Mg2Al2Se5 (P-3m1), +4.5% shear strain between [1-100] and [0001] by HSE06+D3 => computed smallest valence-to-conduction band gap at the same k-point 2.196 eV, orientationally averaged effective hole mass (harmonic average) 0.664 m₀, strain energy per atom 0.804 meV per atom, shear stress σs 0.158 GPa
Sn2Zr2S7Se (P3m1, #156) by HSE06+D3(BJ) => computed smallest valence-to-conduction band gap at the same k-point 1.887 eV, median optical transition energy 5.738 eV
AlIn2Se3 (P1), +1.2% uniaxial strain along [010] by evGW0@r2SCAN => computed smallest valence-to-conduction band gap at the same k-point 2.088 eV
HgCdSTe (R3m, #160) by M08-SO => computed smallest valence-to-conduction band gap at the same k-point 1.565 eV